DFT results

C2H4 on low-cristobalite SiO2(101) with OSiMe3 and OH densities of 2.4 and 2.4 per nm², respectively, intact molecule, surface coverage 0.61 nm^-2; HSE06-D3//r2SCAN+rVV10 (remark: not checked against measurements; one of several forms of this termination); binding energy to the surface (negative if bound) -0.35 eV
HfCl4 adsorbed on Si(100)-(2×1), with one Cl on each dimer atom, coverage 0.85 per nm², intact; CCSD(T)-corrected RPA+rSE//r2SCAN+rVV10 (remark: not checked against measurements); binding energy to the surface (negative if bound) -0.34 eV
Ti(OiPr)4 adsorbed on fluorinated α-Al2O3(0001), with 15.3 bridging F per nm², intact molecule, surface coverage 0.73 nm^-2; HSE06-D3//r2SCAN+rVV10 (remark: not checked against measurements); binding energy to the surface (negative if bound) -0.99 eV